Computed values

We ran HSE on a vacant N site close to the coherent, pseudomorphic Al0.5Ga0.5N/GaN(0001) interface (6.2 Å into GaN from interface 2, N-polarity (000-1) face of GaN touching Al0.5Ga0.5N, 4 bonds to Ga) (remark: one site in one model; a metastable level; this method missed its lab check) and found that its +2/+1 trap level above the Al0.5Ga0.5N valence band edge is 0.63 eV and its thermodynamic transition level (+2/+1), energy below the conduction band edge of Al0.5Ga0.5N is 3.51 eV.